Computed values

crystal, symmetry, system, theory, electronic density of states near the Fermi level (within about 0.4 eV) [states/eV per atom]
tetragonal dititanium carbide (Ti2C), No. 141, "tantalum on the titanium site (Ta_Ti), 1-in-16 replacement", BEEF-vdW, 0.583